With r2SCAN meta-GGA, we obtain for FePdPt14 (Amm2) an absolute value of the spin moment μS at the Fe site (SOC included) of 3.58 Bohr magnetons, an absolute value of the spin moment μS at the Pd site (SOC included) of 0.27 Bohr magnetons and a total spin moment M_spin with spin–orbit coupling (SOC) of 6.62 μB per formula unit.
Calculations on Ba₂NbVS₆ (C2/m) with r2SCAN meta-GGA yield a first-neighbor distance r(V–S) of 2.39 Å, a first-neighbor distance r(Nb–S) of 2.43 Å and a first-neighbor distance r(Ba–S) of 3.17 Å.
Calculations on Ca₂SCl₂ (R-3m) with r²SCAN+rVV10 yield an electron DOS effective mass of 2.5 m0, an effective density of states for electrons at T = 300 K of 1e+20 cm^-3, a gap to the next-higher conduction band of 1.52 eV, a hole effective mass of 1.8 m0, a hole DOS effective mass of 4.2 m0 and a 300 K effective density of valence-band states NV of 2.1e+20 cm^-3.
Calculations on CuGaTeSe (Cc) with r²SCAN+rVV10 yield a Pugh's ratio B/G of 2.15, a longitudinal sound velocity vL of 4.23 km/s, a shear-wave speed cs of 2.27 km/s, an average acoustic velocity of 2.53 km/s, a T_Debye of 261 K and a κph,min of 0.58 W/(m K).
Calculations on InAsSe3 (C2/m) with r²SCAN+rVV10 yield a valence-band separation Ev1 − Ev2 of 0.11 eV.
Calculations on HfZr₂PtAu₂Al₃ (Amm2) with r2SCAN meta-GGA yield an elastic stiffness C44 of 68.5 GPa, an elastic stiffness C55 of 103 GPa and an elastic stiffness C66 of 104 GPa.
With r2SCAN meta-GGA, we obtain for TaNiRhCu (I-4m2) a first-neighbor distance r(Ni–Cu) of 2.64 Å, a first-neighbor distance r(Ta–Ni) of 2.64 Å and a first-neighbor distance r(Ta–Rh) of 2.64 Å.
Calculations on Hf₃Mn₂Si₃ (Cmcm) with r2SCAN meta-GGA yield a heat of formation of -0.7 eV atom⁻¹.